Within r²SCAN, the (100) surface of LaAgO [P4/nmm] (12.0 Å film) is found to have a mean NN distance of 2.453 angstrom, a slab thickness between the outermost nuclei of 10.34 angstrom and a shortest nearest-neighbor distance of 2.257 angstrom. Within r²SCAN, Ag substituting for Mo in scheelite-type BaMoO4 [I41/a] (1 in 4) is found to have an energy of substitution of 14.06 eV. Within PBEsol, a Cu7Rh3(110) slab [#12] (7.0 Å thick film) is found to have a workfunction of 4.84 eV. As(Ge) in PdHf2Ge2 [#127] (1 out of 12) was studied in r²SCAN, where its DOS within ~0.4 eV of E_F equals 0.371 states/eV per atom. Within PBEsol, a Pt5Rh2Mo2(001) slab [#12] (15.6 Å thick film) is found to have a DOS within ~0.2 eV of E_F of 1.085 states/eV per atom. Within r²SCAN, the (100) surface of LaPdGa2Si [Imm2] (12.5 Å film) is found to have a DOS within ~0.2 eV of E_F of 0.366 states/eV per atom. a BiAu(110) slab [#225] (6.2 Å thick film) was studied in HSE06 (remark: doubtful: the k-mesh, or the interpolation on it, may be too coarse), where its workfunction equals 4.37 eV. Within PBEsol, Ni substituting for Si in ZnSiO3 [Ibam] (1 in 8) is found to have a net spin magnetic moment per cell of 4 μ_B and a maximum site-projected spin moment of 1.982 μ_B.